Task: estimate the rev-vdW-DF2 result for a single Zr dopant replacing a host atom 2.2 Å under the W(110) surface (remark: this method missed its lab check on pure metals).
Answer: energy to replace one tungsten atom with zirconium using the elemental solids as reservoirs -0.05 eV and energy of the impurity at this site relative to the same kind of site 4.4 Å deep (negative means more stable here) 0.03 eV

Q: What does BEEF-vdW on rescaled rev-vdW-DF2 geometries give for substitutional Pd at the Mo site 2.4 Å below the Si-terminated Mo3Si(110) surface (remark: the same calculation in rev-vdW-DF2 missed its lab check on pure metals)?
A: The energy to replace one molybdenum atom with palladium using the elemental solids as reservoirs is 0.98 eV and the energy of the impurity at this site relative to the same kind of site 4.1 Å deep (negative means more stable here) is -0.36 eV.

Q: What does RPBE on r2SCAN geometries give for W on Ni's site in amorphous Ni50Zr50 (mean over sites) (remark: not checked against measurements; a learned potential made the glass; only 2 sites gave a value)?
A: The substitution energy with bulk W and bulk Ni as reference states is 1.74 eV.

Task: estimate the r2SCAN+rVV10 on rescaled rev-vdW-DF2 geometries result for a single Zr dopant replacing a host atom 3.0 Å under the Mo(100) surface (remark: the same calculation in rev-vdW-DF2 missed its lab check on pure metals).
Answer: energy to replace one molybdenum atom with zirconium using the elemental solids as reservoirs -0.16 eV and energy of the impurity at this site relative to the same kind of site 4.6 Å deep (negative means more stable here) -0.41 eV

Q: What does RPBE on rescaled rev-vdW-DF2 geometries give for a single H dopant replacing a host atom 3.9 Å under the Pd(100) surface (H sits at the side of the vacancy, whose formation is included) (remark: the same calculation in rev-vdW-DF2 missed its lab check on pure metals)?
A: The E_subst(H_Pd) relative to ½ H2(g) and Pd(s) is 0.87 eV.

Task: estimate the RPBE on rescaled rev-vdW-DF2 geometries result for substitutional Rh at the Ti site 0.8 Å below the Si/Ti-terminated TiSi(210) surface (axes b < c < a) (remark: the same calculation in rev-vdW-DF2 missed its lab check on pure metals).
Answer: energy to replace one titanium atom with rhodium using the elemental solids as reservoirs 0.39 eV and energy of the impurity at this site relative to the same kind of site 5.1 Å deep (negative means more stable here) -0.71 eV

Task: estimate the BEEF-vdW on rescaled rev-vdW-DF2 geometries result for the N-terminated (10-11) surface of epsilon-phase TaN containing one Pt-on-Ta point defect at a depth of 0.6 Å (remark: the same calculation in rev-vdW-DF2 missed its lab check on pure metals).
Answer: energy to replace one tantalum atom with platinum using the elemental solids as reservoirs 1.57 eV

Task: estimate the rev-vdW-DF2 result for Ag in place of one Si atom 5.4 Å below the Si-terminated C49-TiSi2(021) surface (axes a < c < b) (remark: this method missed its lab check on pure metals; the real surface would probably be partly covered by its own adatoms).
Answer: energy to replace one silicon atom with silver using the elemental solids as reservoirs 1.65 eV

Q: What does PBEsol on r2SCAN geometries give for substitutional beryllium on an titanium site in a-Ti42Si8N50 (mean over sites) (remark: not checked against measurements; a learned potential made the glass)?
A: The substitution energy with bulk Be and bulk Ti as reference states is 1.56 eV.

Q: What does r2SCAN+rVV10 on rescaled rev-vdW-DF2 geometries give for substitutional Ge at the Si site 0.4 Å below the Sc-terminated ScSi(010) surface (axes c < a < b) (remark: the same calculation in rev-vdW-DF2 missed its lab check on pure metals; run without spin, though it may be magnetic)?
A: The energy to replace one silicon atom with germanium using the elemental solids as reservoirs is -0.14 eV.

Q: What does DFT (r2SCAN) give for substitutional gallium on an ruthenium site in a-Ru50Ti50 (mean over sites) (remark: not checked against measurements; a learned potential made the glass)?
A: The substitution energy with bulk Ga and bulk Ru as reference states is -0.43 eV.

Task: estimate the r2SCAN+rVV10 on rescaled rev-vdW-DF2 geometries result for H in place of one Ni atom 2.0 Å below the ferromagnetic Ni(111) surface (H sits at the side of the vacancy, whose formation is included) (remark: the same calculation in rev-vdW-DF2 missed its lab check on pure metals).
Answer: defect formation energy of substitutional H at Ni site, referenced to gaseous ½ H2 and ferromagnetic elemental Ni 1.17 eV and energy of the impurity at this site relative to the same kind of site 4.0 Å deep (negative means more stable here) -0.32 eV